crystal	system	functional	remark	result
perovskite SrTiO3	(110) film clamped to the lattice of SrNbO3, space group Cc	PBEsol	not checked against measurements	strain energy relative to the stress-free cell 89.1 meV per formula unit; mean in-plane stress (positive if tensile) 7.5 GPa; imposed biaxial strain (positive if tensile) 2.99 %
rutile-phase TiO2 containing 1 Al in place of Ti and 1 F in place of O per 8 formula units	lowest-energy arrangement considered, +2% biaxial epitaxial strain, (110) film, SG P1	r²SCAN+rVV10	not checked against measurements	strain energy relative to the stress-free cell 39.4 meV per formula unit; mean in-plane stress (positive if tensile) 8.9 GPa